Computed values

At the PET-OMat-S+D3(BJ) (machine-learned potential) level, rhombohedral ordered AlP0.75As0.25 (#160) shows a C44 of 39.09 GPa, a Poisson's ratio (Voigt–Reuss–Hill average) of 0.274, a theoretical Vickers hardness (Hv, empirical model) of 6.746 GPa, a polycrystalline longitudinal sound velocity of 7.229 km/s, a shear sound speed (polycrystalline) of 4.034 km/s and a Debye characteristic temperature from elastic data of 485.8 K. According to PBEsol, monoclinic Co4Pd3Pt2 (#12) (remark: without LO-TO splitting) has a highest-frequency Γ mode without LO–TO splitting of 238 cm^-1.